transition-state theory on r2SCAN+rVV10 (no better than guessing on published processes) gives the initial uptake of bis(ethylcyclopentadienyl)ruthenium after the inhibitor 1,3-dimethylimidazol-2-ylidene (100 Pa; a full layer wherever it stays) on bare Cu(111) versus methylated amorphous SiO2 (a model of SiOCH), with 2.8 Si-CH3 and 1.4 OH per nm² (precursor at 10 Pa) (remark: this method missed its lab check on sticking probabilities; first steps on ideal surfaces, not a film's selectivity; one patch of a glass that a learned potential made; the slab may have a lower form; this approach missed its lab check on selectivity; uptake on Cu(111) is rough; uptake on SiOCH may be too high) a log10 of the uptake selectivity for Cu(111) over SiOCH (ratio of rates) at 250 °C of -1.4 and a log10 of the uptake selectivity for Cu(111) over SiOCH (ratio of rates) at 350 °C of -1.8.